Computed values

Within r2SCAN+rVV10, the (001) surface of Na4O5U [I4/m, No. 87] (6.9 Å slab) is found to have a VBM depth below vacuum of 4.12 eV. Within GGA-PBEsol, the (100) surface of SrCa4S5 [C2/m] (5.8 Å film) is found to have a VBM depth below vacuum of 4.09 eV. Within HISS+SOC, the (010) surface of AlAs3Ga2 [Cc, No. 9] (3.5 Å slab) is found to have a VBM depth below vacuum of 6.12 eV. Within r²SCAN, the (100) surface of CaN2Ti [Pmmn, No. 59] (7.2 Å slab) is found to have a VBM depth below vacuum of 3.74 eV.